## activated complex in the gas-phase protolytic reaction between InF3 and PH3 that yields In(PH2)F2 and HF, singlet path
ωB97X-D3(BJ) results
magnitude of the imaginary wavenumber: 1098 cm-1
Hirshfeld partial charge summed over the first reactant's atoms: -0.24 e

## single Cu adatom on single-layer WSe2 with its in-plane lattice constant expanded by 3% in both directions
transition-state theory on rev-vdW-DF2 with r2SCAN+rVV10's prefactor results
remark: the same calculation in r2SCAN+rVV10 missed its lab check on barriers
surface-diffusion hop rate per path, lowest-barrier direction, 25 °C: 4.8e+09 s⁻¹
surface-diffusion hop rate per path, lowest-barrier direction, 100 °C: 1.9e+10 s⁻¹
surface-diffusion hop rate per path, lowest-barrier direction, 250 °C: 9.5e+10 s⁻¹
surface-diffusion hop rate per path, lowest-barrier direction, 400 °C: 2.3e+11 s⁻¹